First-principles data

When a carbon-for-nitrogen substitution (next to 3 Cr and 3 W) in W₂MoCrN₄ [Cm] (1 in 12) is calculated with DFT-HSE06 (remark: doubtful), the cell spin magnetic moment is 7.756 μB.
When Si substituting for N in wurtzite AlN [P63mc] (1 in 18) is calculated with DFT-PBE, the cell spin magnetic moment is 0.999 μB and the max. atomic spin moment ms is 0.208 μB.
We ran DFT (LDA) on a neutral Cd vacancy in CdMgO2 [P3m1] (36-atom cell) and found that its cell spin magnetic moment is 2 μB and its max. atomic spin moment ms is 0.366 μB.
When a nitrogen-for-oxygen substitution (next to 2 Al and 2 Y) in YAlO₃ (yttrium monoaluminate) [R32] (8.33% N) is calculated with DFT (LDA), the cell spin magnetic moment is 1 μB and the max. atomic spin moment ms is 0.246 μB.
We ran DFT-PBE on a neutral missing arsenic atom in GaInAsSb [R3m] (28-atom cell) (remark: doubtful) and found that its cell spin magnetic moment is 0.135 μB and its max. atomic spin moment ms is 0.013 μB.
We ran DFT-PBE on a neutral Ga vacancy in MgGaAlO4 [Imma] (28-atom cell) and found that its cell spin magnetic moment is 3 μB and its max. atomic spin moment ms is 0.366 μB.
When an arsenic-for-sulfur substitution (site 1 of 3) in wurtzstannite AZTS (1 in 16) is calculated with r2SCAN+rVV10, the cell spin magnetic moment is 1 μB and the max. atomic spin moment ms is 0.226 μB.
When an aluminum-for-titanium substitution in ZnTiO₃ (zinc metatitanate) [Pna2₁] (1 in 8) is calculated with DFT-PBE, the cell spin magnetic moment is 0.914 μB and the max. atomic spin moment ms is 0.142 μB.
When a bismuth-for-tellurium substitution (site 3 of 5) in Cd₃Mn₂Te₅ [Cm] (1 in 15) is calculated with DFT-PBE, the cell spin magnetic moment is 29 μB and the max. atomic spin moment ms is 4.322 μB.
When N substituting for O (5-fold site) in BaBe3O4 [P-62c] (1 in 32) is calculated with DFT-PBE, the cell spin magnetic moment is 1 μB and the max. atomic spin moment ms is 0.495 μB.
We ran DFT-PBEsol on an iridium-for-platinum substitution in half-Heusler TiPtGe (1 in 8) (remark: doubtful) and found that its cell spin magnetic moment is 0.000 μB and its max. atomic spin moment ms is 0.000 μB.
We ran DFT (LDA) on a nitrogen-for-oxygen substitution (site 5 of 5) in TiSiO₄ (titanium orthosilicate) [C2] (4.17% N) and found that its cell spin magnetic moment is 1 μB and its max. atomic spin moment ms is 0.687 μB.
We ran DFT-r2SCAN on a neutral missing manganese atom in MnPS₃ (manganese thiophosphate) [C2/m] (30-atom cell) and found that its cell spin magnetic moment is 3 μB and its max. atomic spin moment ms is 4.364 μB.
We ran DFT (LDA) on an arsenic-for-selenium substitution in 2H-tungsten(IV) selenide (under +4.5% of biaxial strain in the (0001) plane, 1 in 16) (remark: doubtful) and found that its cell spin magnetic moment is 0.000 μB and its max. atomic spin moment ms is 0.000 μB.
We ran DFT-PBE on Al substituting for Si in SiGe2N4 [P21/m] (1 in 4) (remark: doubtful: the moment doesn't fit the electron count, so bands are partly filled on this k-mesh) and found that its cell spin magnetic moment is 0.777 μB and its max. atomic spin moment ms is 0.159 μB.
We ran PBE+D3(BJ) on a neutral As vacancy (site 3 of 3) in Ga5As3Sb2 [Cm] (30-atom cell) (remark: doubtful) and found that its cell spin magnetic moment is 0.474 μB and its max. atomic spin moment ms is 0.029 μB.
When Sb substituting for Se (site 1 of 3) in Sn4S5Se3 [P1] (1 in 6) is calculated with rev-vdW-DF2 (remark: doubtful), the cell spin magnetic moment is 0.223 μB and the max. atomic spin moment ms is 0.058 μB.
We ran vdW-DF-cx on a cadmium-for-aluminum substitution in LaYAl₂O₆ [R32] (1 in 8) (remark: doubtful: a missing or small moment may come from starting with too little spin, or none) and found that its cell spin magnetic moment is 0.000 μB and its max. atomic spin moment ms is 0.000 μB.
When Co substituting for Ru in RuS2 [Pnnm] (1 in 8) is calculated with DFT-PBEsol, the cell spin magnetic moment is 1 μB and the max. atomic spin moment ms is 0.840 μB.
We ran DFT-PBE on Al substituting for Si in thortveitite (Sc2Si2O7) [C2/m] (1 in 6) and found that its cell spin magnetic moment is 1 μB and its max. atomic spin moment ms is 0.317 μB.
We ran PBE+D3(BJ) on C substituting for N (site 2 of 8) in Si5GeN8 [Pm] (1 in 16) and found that its cell spin magnetic moment is 1 μB and its max. atomic spin moment ms is 0.548 μB.
We ran DFT-PBEsol on a magnesium-for-aluminum substitution (site 1 of 2) in AlBN₂ [P3m1] (under -2% of biaxial strain in the (0001) plane (on the ordered crystal's own axes), 1 in 8) (remark: doubtful) and found that its cell spin magnetic moment is 0.242 μB and its max. atomic spin moment ms is 0.055 μB.
We ran DFT-PBEsol on N substituting for O (site 4 of 6) in InAl3O6 [Cm] (5.56% N) and found that its cell spin magnetic moment is 1 μB and its max. atomic spin moment ms is 0.408 μB.
When a sulfur-for-bromine substitution (next to 1 Cr and 2 Cu) in CuCrBr₄ [P2/m] (1 in 16) is calculated with HSEsol, the cell spin magnetic moment is 11 μB and the max. atomic spin moment ms is 3.008 μB.